Computed values

| compound | space group | system | functional | result |
|---|---|---|---|---|
| Zr3RuZn2 | P-3m1, #164 | (10-10)-oriented surface, 8.0 Å film | DFT (r2SCAN) | mean distance to the nearest neighbour 2.742 Å; distance between the film's outermost nuclei 7.057 Å; shortest distance between two atoms 2.690 Å |
| CrSi2 | Fddd, #70 | (010)-oriented surface, 9.5 Å film | DFT (r2SCAN) | mean distance to the nearest neighbour 2.419 Å; distance between the film's outermost nuclei 8.954 Å; shortest distance between two atoms 2.360 Å |
| TeAsCl | P3m1 | sheet, 2 layers | r2SCAN+D3(BJ) | mean distance to the nearest neighbour 2.738 Å; height between the outermost atoms 9.462 Å; mean spacing of the layers 6.316 Å |
| LuPb2 | I4/mmm | (101) surface, 7.3 Å film | DFT (r2SCAN) | mean distance to the nearest neighbour 3.170 Å; distance between the film's outermost nuclei 5.487 Å; shortest distance between two atoms 3.139 Å |
| NbRh2Al3 | P4/mmm, #123 | (110)-oriented surface, 10.4 Å film | DFT (r2SCAN) | mean distance to the nearest neighbour 2.569 Å; distance between the film's outermost nuclei 8.557 Å; shortest distance between two atoms 2.489 Å |
| AgCuAl3 | I4mm, #107 | (110)-oriented surface, 11.9 Å film | DFT (r2SCAN) | mean distance to the nearest neighbour 2.620 Å; distance between the film's outermost nuclei 10.40 Å; shortest distance between two atoms 2.467 Å |
| Ti2Te | I4/mmm | (101) surface, 13.0 Å film | DFT (r2SCAN) | mean distance to the nearest neighbour 2.795 Å; distance between the film's outermost nuclei 11.43 Å; shortest distance between two atoms 2.693 Å |
| ScNiAl | P-62m, #189 | (10-10)-oriented surface, 17.7 Å film | DFT (r2SCAN) | mean distance to the nearest neighbour 2.541 Å; distance between the film's outermost nuclei 16.28 Å; shortest distance between two atoms 2.418 Å |
| Sc2Sb | P4/nmm, #129 | (101)-oriented surface, 3.7 Å film | DFT (r2SCAN) | mean distance to the nearest neighbour 2.853 Å; distance between the film's outermost nuclei 2.119 Å; shortest distance between two atoms 2.853 Å |
| Zr8Sn | - | (110) film, about 14 Å thick ({100} on the underlying cubic axes), with Hf for the outermost Zr | DFT-PBEsol | mean distance to the nearest neighbour 3.032 Å; height between the outermost atoms 11.11 Å; distance from a replaced site to the nearest atom of the rest of the film 2.973 Å |
| SrZnSb2 | Pnma, #62 | (001)-oriented surface, 11.0 Å film | DFT (r2SCAN) | mean distance to the nearest neighbour 2.934 Å; distance between the film's outermost nuclei 9.278 Å; shortest distance between two atoms 2.588 Å |
| Nb4ZnSnC2 | P-6m2, #187 | (11-20)-oriented surface, 4.8 Å film | DFT (r2SCAN) | mean distance to the nearest neighbour 2.250 Å; distance between the film's outermost nuclei 3.938 Å; shortest distance between two atoms 2.058 Å |
| TiBi2 | Fddd, #70 | (100)-oriented surface, 4.3 Å film | DFT (r2SCAN) | mean distance to the nearest neighbour 2.787 Å; distance between the film's outermost nuclei 4.277 Å; shortest distance between two atoms 2.674 Å |
| InGa3 | I4/mmm, #139 | (100)-oriented surface, 6.1 Å film | DFT (r2SCAN) | mean distance to the nearest neighbour 2.865 Å; distance between the film's outermost nuclei 5.191 Å; shortest distance between two atoms 2.732 Å |
| ZrTiAs2 | P-3m1, #164 | (11-20)-oriented surface, 9.2 Å film | DFT-PBEsol | mean distance to the nearest neighbour 2.527 Å; distance between the film's outermost nuclei 8.019 Å; shortest distance between two atoms 2.412 Å |
| Pb5Se2Te3 | I4/mmm, #139 | (100)-oriented surface, 8.9 Å film | DFT (r2SCAN) | mean distance to the nearest neighbour 2.983 Å; distance between the film's outermost nuclei 7.586 Å; shortest distance between two atoms 2.884 Å |
| Ru2Si | Pnma, #62 | (010)-oriented surface, 6.0 Å film | DFT (r2SCAN) | mean distance to the nearest neighbour 2.413 Å; distance between the film's outermost nuclei 4.035 Å; shortest distance between two atoms 2.398 Å |
| RhSn4 | P4/nbm, #125 | (101)-oriented surface, 8.5 Å film | DFT (r2SCAN) | mean distance to the nearest neighbour 2.659 Å; distance between the film's outermost nuclei 7.100 Å; shortest distance between two atoms 2.600 Å |
| CoWP2 | P63/mmc, #194 | (11-20)-oriented surface, 4.9 Å film | DFT (r2SCAN) | mean distance to the nearest neighbour 2.228 Å; distance between the film's outermost nuclei 3.537 Å; shortest distance between two atoms 2.111 Å |
| Zr3CAs | Cmcm, #63 | (110)-oriented surface, 10.0 Å film | DFT (r2SCAN) | mean distance to the nearest neighbour 2.328 Å; distance between the film's outermost nuclei 8.822 Å; shortest distance between two atoms 2.106 Å |
| SrSnS2 | Pmn21, #31 | (110)-oriented surface, 11.7 Å film | DFT-PBEsol | mean distance to the nearest neighbour 2.718 Å; distance between the film's outermost nuclei 10.21 Å; shortest distance between two atoms 2.550 Å |
| Sc5PdGa4 | P4/mmm, #123 | (101)-oriented surface, 13.0 Å film | DFT (r2SCAN) | mean distance to the nearest neighbour 2.798 Å; distance between the film's outermost nuclei 12.30 Å; shortest distance between two atoms 2.617 Å |
| Be2Zn3Se5 | R3m, #160 | (11-20)-oriented surface, 3.8 Å film | hybrid DFT (HSE06) | mean distance to the nearest neighbour 2.258 Å; distance between the film's outermost nuclei 2.533 Å; shortest distance between two atoms 2.127 Å |
| Rh5NiIn6 | P2/m, #10 | (001)-oriented surface, 20.5 Å film | DFT (r2SCAN) | mean distance to the nearest neighbour 2.722 Å; distance between the film's outermost nuclei 18.61 Å; shortest distance between two atoms 2.630 Å |
| Mn | R-3m | (0001) surface, 9.9 Å film | DFT-PBEsol | mean distance to the nearest neighbour 2.368 Å; distance between the film's outermost nuclei 7.779 Å; shortest distance between two atoms 2.346 Å |
| ZrPt7Ge2 | I4/mmm, #139 | (100)-oriented surface, 6.0 Å film | DFT (r2SCAN) | mean distance to the nearest neighbour 2.563 Å; distance between the film's outermost nuclei 4.336 Å; shortest distance between two atoms 2.467 Å |
| SrAg2Te2 | C2/c, #15 | (001)-oriented surface, 6.8 Å film | hybrid DFT (HSE06) | mean distance to the nearest neighbour 2.927 Å; distance between the film's outermost nuclei 3.978 Å; shortest distance between two atoms 2.850 Å |
| FePdNi4 | C2/m | (110) surface, 6.4 Å film | DFT-PBEsol | mean distance to the nearest neighbour 2.386 Å; distance between the film's outermost nuclei 5.070 Å; shortest distance between two atoms 2.368 Å |
| stannite Cu2HgGeTe4 | - | (100)-oriented surface, 6.1 Å film | DFT (r2SCAN) | mean distance to the nearest neighbour 2.518 Å; distance between the film's outermost nuclei 6.316 Å; shortest distance between two atoms 2.472 Å |
| ScMoC2 | P63/mmc, #194 | (11-20)-oriented surface, 7.8 Å film | DFT (r2SCAN) | mean distance to the nearest neighbour 2.015 Å; distance between the film's outermost nuclei 6.288 Å; shortest distance between two atoms 1.524 Å |
| LuPdAl | P-62m, #189 | (10-10)-oriented surface, 18.6 Å film | DFT (r2SCAN) | mean distance to the nearest neighbour 2.709 Å; distance between the film's outermost nuclei 17.30 Å; shortest distance between two atoms 2.580 Å |
| AuSn4 | I41/a, #88 | (110)-oriented surface, 8.8 Å film | DFT (r2SCAN) | mean distance to the nearest neighbour 2.813 Å; distance between the film's outermost nuclei 7.043 Å; shortest distance between two atoms 2.750 Å |